With optPBE-vdW, we obtain for CdSnZn2Te4 in C2/m (remark: doubtful: it includes the strain energy of another functional's geometry) an E_f of -0.2 eV atom⁻¹. Calculations on InGa4AlN3As3 in P3 with HSE06 (remark: doubtful: it includes the strain energy of another functional's geometry) yield an E_f of -0.3 eV atom⁻¹. Calculations on SnGeHf₂Br₁₂ in C2/m, No. 12 with rev-vdW-DF2 yield an E_f of -1.4 eV atom⁻¹. With HSE06, we obtain for Rh₅Fe₄Mg in P4/mmm, No. 123 (remark: doubtful: it includes the strain energy of another functional's geometry) an E_f of -0.6 eV atom⁻¹. Calculations on RhTiSi in Pnma, No. 62 with r²SCAN+SOC (remark: doubtful: it includes the strain energy of another functional's geometry) yield an E_f of -1.0 eV atom⁻¹. With r²SCAN+D3(BJ)-ATM, we obtain for Al₂Ga₃InP₆ in C2, No. 5 an E_f of -0.6 eV atom⁻¹. Calculations on AlCrSe₃ in Cmc2₁, No. 36 with rev-vdW-DF2 yield an E_f of -0.7 eV atom⁻¹. Calculations on TiMoAl4 in Imma with r2SCAN yield an E_f of -0.3 eV atom⁻¹.